We ran LDA (VWN) on AuCr3 in Pm-3n (using the V3Au cell parameters) and found that its density of states within about 0.2 eV of the Fermi level is 1.347 states/eV per atom and its largest spin moment on one atom is 0.000 μB.
We ran AM05 on Na2Pd3O4 in Immm and found that its theoretical smallest direct gap is 0.303 eV.
We ran hybrid DFT (HSE06) on ClF3H2K6 in Cm and found that its mean distance from the K site to its 6 nearest neighbours is 2.826 Å.
When φ-AgIn2 in I4/mcm (-1.5% uniaxial strain along [001]) is calculated with HISS, the theoretical band gap is 0.00 eV. Experimentally, unstrained AgIn2 (C16, I4/mcm) has a band gap of 0 eV (a metal, no gap).
We ran DFT (r2SCAN) on Cr3Re4 in I4/mmm (using the Cr3Mn4 cell parameters) and found that its density of states within about 0.2 eV of the Fermi level is 0.754 states/eV per atom.
We ran hybrid DFT (HSE06) on CsGeBiI6 in P312 and found that its formation energy is -0.80 eV per atom.
We ran AM05 on GeN2O8Sr in C2/m and found that its theoretical smallest direct gap is 2.800 eV.
When wolframite InTaO4 in P2/c (-1% biaxial strain in the (010) plane) is calculated with DFT (PBEsol), the hole mass (harmonic mean over directions) is 2.006 m_e, the median energy of the optical transitions is 7.330 eV, the energy relative to the unstrained cell is 2.327 meV/atom and the mean in-plane stress, positive in tension is -2.849 GPa.
When Se3Sn in P4/nmm is calculated with DFT (r2SCAN), the volume is 26.3 Å³ per atom.
We ran MACE-MPA-0 (machine-learned potential) on Na6Si2O7 in C2/m and found that its volume is 14.8 Å³ per atom.
We ran DFT (PBEsol) on LiCaH3 in Pm-3m and found that its electron effective mass is 0.46 electron masses.
When AlGeSb in P-3m1 is calculated with PET-MAD-S 1.6 (machine-learned potential), the lowest optical phonon at the zone centre (negative if imaginary) is 44.77 cm⁻¹.
We ran hybrid DFT (HSE06) on C4H12F4O2Te2Ge2 in P-1 (external pressure of 4.5 GPa) and found that its theoretical smallest direct gap is 4.250 eV.
When ReS4Sn in C2/m (external pressure of 4 GPa) is calculated with hybrid DFT (HSE06), the theoretical band gap is 0.00 eV.
We ran DFT (r2SCAN) on La4PdPt3Si4 in Cc and found that its formation energy is -1.20 eV per atom.
When CdHfMg3O6 in R3m is calculated with DFT (r2SCAN), the density is 5.281 g/cm³, the mean distance to the nearest neighbour is 1.965 Å, the lattice constant a is 3.417 Å, the lattice constant c is 42.91 Å and the mean distance from the Hf site to its 5 nearest neighbours is 2.009 Å.